formula  space group  theory  shear modulus (Hill average) [GPa]  Young's modulus (Hill average) [GPa]  highest zone-centre vibration of the computed cell [cm⁻¹]  energy of mixing from CuCNS and AgCNS in the R3m structure [meV/atom]  Poisson's ratio (Hill average)  longitudinal speed of sound in a polycrystal [km/s]
Cu2AgC3N3S3  Cm  PET-OMAD-S (machine-learned potential)  12.07  33.22  2179  2.000  0.377  4.414